At the DFT-r2SCAN level, Cu6Sr4F19 (I23, No. 197) shows a magnetization M of 0.17 μB/atom.